Within PBEsol, wurtzite Al₀.₆₇Sc₀.₃₃N carrying Hf on the cation sublattice at 2.08% site occupancy and C on the anion sublattice at 2.08% site occupancy (0 GPa, one Al₃₁Sc₁₆HfCN₄₇ quasirandom supercell, spatially uniform +P to −P switching through P6_3/mmc) (remark: not checked against measurements) is found to have a polarization reversal barrier of 49.6 meV per formula unit, an energy offset of the reversed-polarization state from the starting state, without dopant migration of 7.8 meV per formula unit and a half the switched polarization along c of 102.0 μC cm⁻². polar Pca2₁ orthorhombic ZrO₂ ((011) film, biaxial strain ε = 0%, uniform switching, spacer layer becoming polar and polar layer becoming spacer) was studied in LDA (remark: not checked against measurements), where its polarization reversal barrier equals 41.8 meV per formula unit and its half the switched polarization along c equals 56.4 μC cm⁻². Within HSE06 on r²SCAN+rVV10 geometries, HfO₂ (polar orthorhombic, No. 29) doped with Ba and Ta on 6.25% and 12.5% of the cation sites respectively (zero stress, one Hf₂₆Ta₄Ba₂O₆₄ SQS supercell, coherent switching path through the t-phase) (remark: not checked against measurements; the tetragonal structure is no minimum here, so the path may pass by others) is found to have a polarization reversal barrier of 44.3 meV per formula unit. Within r²SCAN+rVV10, Hf₀.₅Zr₀.₅O₂ (polar orthorhombic, No. 29) doped with Al and Ta on 6.25% and 6.25% of the cation sites respectively ((001)-oriented film at 0% epitaxial strain, biaxial, one Hf₁₄Zr₁₄Al₂Ta₂O₆₄ special quasirandom structure, uniform switching through the Pbcm phase, oxygen ions passing through the cation planes) (remark: not checked against measurements) is found to have a polarization reversal barrier of 149.5 meV per formula unit, an energy offset of the reversed-polarization state from the starting state, without dopant migration of 3.5 meV per formula unit and a half the switched polarization along c of 74.2 μC cm⁻². wurtzite AlN with 8.33% Zn and 8.33% Ti on the cation sublattice ((0001)-oriented film at +3% epitaxial strain, biaxial, one Al₄₀Zn₄Ti₄N₄₈ special quasirandom structure, uniform switching through the hexagonal layered (h-BN-type) phase) was studied in HSE06 on r²SCAN+rVV10 geometries (remark: not checked against measurements), where its polarization reversal barrier equals 162.5 meV per formula unit. cation–anion codoped Pca2₁ Hf₀.₅Zr₀.₅O₂ (Sc on 6.25% of cation sites, H on 3.12% of anion sites) (cell relaxed to zero stress, single Hf₁₅Zr₁₅Sc₂O₆₂H₂ SQS, all units switched together through Pbcm, oxygen penetrating the cation planes) was studied in PBEsol (remark: not checked against measurements), where its polarization reversal barrier equals 143.5 meV per formula unit, its energy offset of the reversed-polarization state from the starting state, without dopant migration equals 1.0 meV per formula unit and its half the switched polarization along c equals 65.9 μC cm⁻². wurtzite AlN with 12.5% Sr and 12.5% Zr on the cation sublattice (0 GPa, one Al₃₆Sr₆Zr₆N₄₈ quasirandom supercell, spatially uniform +P to −P switching through P6_3/mmc) was studied in r²SCAN+rVV10 (remark: not checked against measurements), where its polarization reversal barrier equals 211.4 meV per formula unit, its energy offset of the reversed-polarization state from the starting state, without dopant migration equals -15.4 meV per formula unit and its half the switched polarization along c equals 117.8 μC cm⁻². wurtzite AlN with 16.7% Ca and 16.7% Zr on the cation sublattice (film orientation (0001), +3% biaxial strain, single quasi-random Al₃₂Ca₈Zr₈N₄₈ supercell, lowest unconstrained path located for switching 48 formula units) was studied in PBEsol (remark: not checked against measurements), where its polarization reversal barrier equals 30.4 meV per formula unit. polar orthorhombic (Pca21) ZrO2 with Ti on 12.5% of the cation sites ((111) film at -2% biaxial strain, one quasi-random Zr28Ti4O64 cell, uniform polarization reversal with the polar and spacer layers swapping roles) was studied in r²SCAN+rVV10 (remark: not checked against measurements), where its polarization reversal barrier equals 32.2 meV per formula unit, its energy offset of the reversed-polarization state from the starting state, without dopant migration equals -0.4 meV per formula unit, its half the switched polarization along c equals 59.7 μC cm⁻² and its out-of-plane component of the spontaneous polarization (P_s) equals 35.6 μC cm⁻². Within r²SCAN+rVV10, Fe-substituted wurtzite GaN (4.17% cation-site substitution) (0 GPa, one Ga₄₆Fe₂N₄₈ quasirandom supercell, spatially uniform +P to −P switching through P6_3/mmc) (remark: not checked against measurements) is found to have a polarization reversal barrier of 470.4 meV per formula unit and an energy offset of the reversed-polarization state from the starting state, without dopant migration of 0.0 meV per formula unit. polar orthorhombic (Pca21) HfO2 with Sr on 6.25% of the cation sites and Nb on 12.5% of the cation sites (stress-free, one quasi-random Hf26Nb4Sr2O64 cell, uniform polarization reversal with the polar and spacer layers swapping roles) was studied in r2SCAN (remark: not checked against measurements), where its polarization reversal barrier equals 29.6 meV per formula unit, its energy offset of the reversed-polarization state from the starting state, without dopant migration equals 5.4 meV per formula unit and its half the switched polarization along c equals 48.5 μC cm⁻². Within r2SCAN, polar Pca2₁ orthorhombic Hf₀.₅Zr₀.₅O₂ ((011)-oriented film at -3% epitaxial strain, biaxial, one Hf₁₆Zr₁₆O₆₄ special quasirandom structure, uniform switching through the t-phase) (remark: not checked against measurements) is found to have a polarization reversal barrier of 51.8 meV per formula unit and a half the switched polarization along c of 58.1 μC cm⁻². Within PBEsol, C-doped Pca2₁ ZrO₂ with C substituting on 1.56% of the anion sublattice and compensating O vacancies on 1.56% of O sites (stress-free Zr₃₂CO₆₂ supercell, uniform polarization switching with interchange of the polar and nonpolar layers) (remark: not checked against measurements) is found to have a polarization reversal barrier of 30.1 meV per formula unit, an energy offset of the reversed-polarization state from the starting state, without dopant migration of 14.8 meV per formula unit and a half the switched polarization along c of 48.7 μC cm⁻². Within HSE06 on r²SCAN+rVV10 geometries, wurtzite Al₀.₆₇Sc₀.₃₃N carrying Hf on the cation sublattice at 4.17% site occupancy and C on the anion sublattice at 4.17% site occupancy (fully relaxed, one Al₃₀Sc₁₆Hf₂C₂N₄₆ SQS, lowest unconstrained polarization switching pathway found for 48 f.u.) (remark: not checked against measurements) is found to have a polarization reversal barrier of 56.7 meV per formula unit. Within PBEsol, HfO₂ (polar orthorhombic, No. 29) doped with Sr and Ta on 6.25% and 12.5% of the cation sites respectively (zero stress, one Hf₂₆Ta₄Sr₂O₆₄ SQS supercell, coherent switching path through the t-phase) (remark: not checked against measurements) is found to have a polarization reversal barrier of 56.6 meV per formula unit, an energy offset of the reversed-polarization state from the starting state, without dopant migration of -15.1 meV per formula unit and a half the switched polarization along c of 51.2 μC cm⁻². Within r2SCAN, the polar Pca2₁ phase of Hf₀.₅Zr₀.₅O₂ with 6.25 cat.% Sn ((111)-oriented film at -2% epitaxial strain, biaxial, one Hf₁₅Zr₁₅Sn₂O₆₄ special quasirandom structure, uniform switching through the Pbcm phase, oxygen ions passing through the cation planes) (remark: not checked against measurements) is found to have a polarization reversal barrier of 144.0 meV per formula unit, an energy offset of the reversed-polarization state from the starting state, without dopant migration of -2.7 meV per formula unit and a half the switched polarization along c of 68.0 μC cm⁻².